[HSE06+D3(BJ)] C2I4O2Pt2 in C2/c, no. 15, -2.25% biaxial strain in the (001) plane (remark: doubtful): hole effective mass (harmonic mean over directions) = 2.100 m_e
[optB86b-vdW] C16H22Br6F2As2Sn in P-1, no. 2 (remark: doubtful): hole effective mass (harmonic mean over directions) = 3.029 m_e
[SCAN] Ba2SrCaTe4 in P2/m: hole effective mass (harmonic mean over directions) = 0.413 m_e
[AK13] Ga2CaGeO6 in R-3, no. 148 (remark: doubtful): hole effective mass (harmonic mean over directions) = 1.933 m_e
[MS1] fcc argon (remark: doubtful): hole effective mass (harmonic mean over directions) = 2.876 m_e
[mBJ] Sn3HfO8 in C222 (remark: doubtful): hole effective mass (harmonic mean over directions) = 3.876 m_e
[GGA-PBEsol] RbCN in R3m: hole effective mass (harmonic mean over directions) = 2.419 m_e
[rVV10] C20H28Se4 in P-1, no. 2: hole effective mass (harmonic mean over directions) = 1.159 m_e
[r²SCAN] Pb3Mg3S2Se4 in Cm: hole effective mass (harmonic mean over directions) = 0.732 m_e
[WC] zinc-blende beryllium selenide, -3% biaxial strain in the (111) plane: hole effective mass (harmonic mean over directions) = 0.346 m_e, strain energy per atom = 19.32 meV/atom, direction-averaged in-plane stress σ_ip (positive for tension) = -6.391 GPa
[r²SCAN] nickel tantalate (NiTa2O6) in P-42_1m, no. 113 (remark: doubtful): hole effective mass (harmonic mean over directions) = 6.289 m_e
[r²SCAN] Cs6TeSO8F2 in F-43m, +1.5% biaxial strain in the (111) plane (remark: doubtful): hole effective mass (harmonic mean over directions) = 4.366 m_e
[rev-vdW-DF2] Al6Se5S in P3m1, no. 156, +1.5% biaxial strain in the (0001) plane: hole effective mass (harmonic mean over directions) = 0.401 m_e, strain energy per atom = 3.641 meV/atom, direction-averaged in-plane stress σ_ip (positive for tension) = 1.606 GPa
[GGA-PBEsol] tantalum(V) nitride (Ta3N5) in Cmcm, no. 63, +3% uniaxial strain along [100] (remark: doubtful): hole effective mass (harmonic mean over directions) = 0.563 m_e
[GGA-PBEsol] Cs2HI in P4/mbm, -0.5% biaxial strain in the (001) plane: hole effective mass (harmonic mean over directions) = 2.770 m_e, strain energy per atom = 0.189 meV/atom, direction-averaged in-plane stress σ_ip (positive for tension) = -0.119 GPa
[GGA-PBEsol] silver metasilicate (Ag2SiO3) in P2_12_12_1, no. 19, +0.8% uniaxial strain along [010]: hole effective mass (harmonic mean over directions) = 1.674 m_e, strain energy per atom = 0.048 meV/atom, axial stress under uniaxial loading (tensile positive) = 0.324 GPa
[GLLB-SC] SrS3 in Aea2, +1.2% biaxial strain in the (001) plane: hole effective mass (harmonic mean over directions) = 0.873 m_e
[rev-vdW-DF2] Bi6Se4S2Te3 in P-1, no. 2: hole effective mass (harmonic mean over directions) = 0.262 m_e, relative energy E_rel (reference: Cm ordering) = 0.324 meV/atom
[GLLB-SC] Na2BaGeSSe3 in Cm, no. 8, -1% biaxial strain in the (001) plane: hole effective mass (harmonic mean over directions) = 1.142 m_e
[GGA-PBEsol] barium metaniobate (BaNb2O6) in Pmma, no. 51, +0.8% biaxial strain in the (010) plane: hole effective mass (harmonic mean over directions) = 1.993 m_e, strain energy per atom = 1.402 meV/atom, direction-averaged in-plane stress σ_ip (positive for tension) = 2.413 GPa
[r²SCAN] NiBaC2O6 in R-3m, no. 166 (remark: not the ground state): hole effective mass (harmonic mean over directions) = 2.949 m_e, maximum local spin moment = 1.741 μB
[r²SCAN+rVV10] AlB2N3 in C2/m, at 1.5 GPa (remark: doubtful): hole effective mass (harmonic mean over directions) = 1.021 m_e
[PBEsol+D3(BJ)] CH4N2Se in P4/nmm, no. 129, at 1 GPa: hole effective mass (harmonic mean over directions) = 1.570 m_e
[r²SCAN] CdAu2SiSeTe3 in P1, no. 1: hole effective mass (harmonic mean over directions) = 0.866 m_e